We ran HSE06 on Au2In2BiSb (P-4m2) (+3% biaxial strain in the (001) plane) (remark: doubtful) and found that its elastic strain energy is 12.02 meV/atom. When Hg3MgSSe2Te (Cm, monoclinic) (+2.4% biaxial strain parallel to (100)) is calculated with PBEsol, the elastic strain energy is 8.154 meV/atom and the mean in-plane stress σ_∥ (positive = tensile) is 1.896 GPa. When NbZrSb (I4/mmm, tetragonal) (+2% (100) biaxial strain, out-of-plane dimension fixed) is calculated with PET-MAD-S 1.6 (machine-learned potential), the elastic strain energy is 13.16 meV/atom and the mean in-plane stress σ_∥ (positive = tensile) is 4.840 GPa. We ran r2SCAN on TiO2(B) (C2/m) (+1.5% uniaxial strain along [001]) and found that its elastic strain energy is 1.691 meV/atom and its uniaxial stress (tension positive) is 3.018 GPa. We ran PBEsol+D3(BJ) on CaMg2P2 (P-3m1) (-2.4% uniaxial strain along [0001]) and found that its elastic strain energy is 3.629 meV/atom and its uniaxial stress (tension positive) is -2.210 GPa. We ran non-SCC DFTB (tight binding) on c-BN ([001] axis strained uniaxially by +1.2%) and found that its elastic strain energy is 1.754 meV/atom and its uniaxial stress (tension positive) is 7.350 GPa. We ran PBEsol on Zn5Se3STe (Cm, monoclinic) (+2% (001) biaxial strain, out-of-plane dimension fixed) and found that its elastic strain energy is 7.702 meV/atom and its mean in-plane stress σ_∥ (positive = tensile) is 2.602 GPa. We ran SCAN on wurtzite CdS (+2% strain along the [0001] axis, no transverse cell relaxation) and found that its elastic strain energy is 2.850 meV/atom and its uniaxial stress (tension positive) is 1.903 GPa. When Au5Pt (Cmmm, orthorhombic) (-2.4% biaxial strain parallel to (100)) is calculated with SevenNet-l3i5 (machine-learned potential), the elastic strain energy is 6.111 meV/atom and the mean in-plane stress σ_∥ (positive = tensile) is -2.566 GPa. We ran WC on Cd3Se2Te (P3m1, trigonal) (+1.5% biaxial strain parallel to (0001)) and found that its elastic strain energy is 3.173 meV/atom and its mean in-plane stress σ_∥ (positive = tensile) is 1.094 GPa. We ran GFN1-xTB (tight binding) on ordered AlAs0.8Sb0.2 (I-4, tetragonal) ([001] axis strained uniaxially by +1.6%) and found that its elastic strain energy is 0.839 meV/atom and its uniaxial stress (tension positive) is 0.763 GPa. When CdAuNiSr (R3m, rhombohedral) (+4.5% biaxial strain parallel to (11-20)) is calculated with PBEsol (remark: doubtful), the elastic strain energy is 18.38 meV/atom. We ran r2SCAN on ordered ZnSe0.5Te0.5 (P-4m2, tetragonal) ([001] axis strained uniaxially by +1.5%) and found that its elastic strain energy is 1.132 meV/atom and its uniaxial stress (tension positive) is 0.689 GPa. We ran rVV10 on WSTe (R3m, rhombohedral) (+1% biaxial strain parallel to (0001)) and found that its elastic strain energy is 2.626 meV/atom and its mean in-plane stress σ_∥ (positive = tensile) is 1.848 GPa. When wurtzite GaN (P63mc) (+1% biaxial strain in the (11-20) plane) is calculated with LDA, the elastic strain energy is 2.828 meV/atom and the mean in-plane stress σ_∥ (positive = tensile) is 3.997 GPa. When AlBAs2 (P-4m2) (-0.5% biaxial strain in the (001) plane) is calculated with TM, the elastic strain energy is 0.502 meV/atom and the mean in-plane stress σ_∥ (positive = tensile) is -0.893 GPa. We ran r2SCAN on InSc2N3 (P-3m1, trigonal) ([0001] axis strained uniaxially by +1%) and found that its elastic strain energy is 1.249 meV/atom and its uniaxial stress (tension positive) is 3.671 GPa. When foordite (Nb2SnO6) (-4.5% biaxial strain parallel to (001)) is calculated with PBEsol, the elastic strain energy is 37.59 meV/atom and the mean in-plane stress σ_∥ (positive = tensile) is -10.85 GPa. We ran PET-OMAD-S (machine-learned potential) on Sr2AsBr (R-3m, rhombohedral) (+2.4% biaxial strain parallel to (0001)) and found that its elastic strain energy is 6.814 meV/atom and its mean in-plane stress σ_∥ (positive = tensile) is 1.412 GPa. We ran r2SCAN on GaInO3 (R3c, rhombohedral) (+1.5% (0001) biaxial strain, out-of-plane dimension fixed) and found that its elastic strain energy is 7.625 meV/atom and its mean in-plane stress σ_∥ (positive = tensile) is 7.161 GPa. When chalcopyrite InCuS2 (I-42d, tetragonal) (+1% biaxial strain parallel to (001)) is calculated with r2SCAN, the elastic strain energy is 0.938 meV/atom and the mean in-plane stress σ_∥ (positive = tensile) is 0.707 GPa. We ran PET-OMAD-S (machine-learned potential) on ordered PtSe0.5S0.5 (Fmmm, orthorhombic) (-2.25% strain along the [100] axis, no transverse cell relaxation) and found that its elastic strain energy is 5.072 meV/atom and its uniaxial stress (tension positive) is -3.683 GPa. When ordered Si0.5Ge0.25Sn0.25 (R3m, rhombohedral) (+0.8% biaxial strain parallel to (0001)) is calculated with r2SCAN, the elastic strain energy is 1.490 meV/atom and the mean in-plane stress σ_∥ (positive = tensile) is 1.328 GPa. When ZnMg2N2 (I4/mmm, tetragonal) ([100] axis strained uniaxially by +1%) is calculated with r2SCAN, the elastic strain energy is 0.915 meV/atom and the uniaxial stress (tension positive) is 2.526 GPa.